a regular Si-N bond near the interface of nitrided SiO2 on the polar faces of 4H-SiC, 0.3 Å into the amorphous SiO2 from interface 1, the Si face, (0001), of 4H-SiC against nitrided SiO2, total charge 0, reaction: among the atoms of Si-N + HCl, a step that breaks Si-C and Cl-H and forms Si-Cl, Si-C and N-H
functional: DFT (r2SCAN)
remark: one path at one site in one model; the reactants have a lower arrangement; not checked against measurements
EIS relative to neutral site + HCl(g): 1.88 eV

normal Ge-Ge bond near the interface between Ge(001) and GeO₂, 1.1 Å into the Ge from interface 1, total charge 0, reaction: Ge-Ge + HCl → Ge-Cl + H-Ge
functional: DFT (r2SCAN)
remark: one path at one site in one model; may include a change elsewhere in the stack; an end point may not be fully relaxed; not checked against measurements
EIS relative to neutral site + HCl(g): 0.52 eV
ETS relative to neutral site + HCl(g): 2.35 eV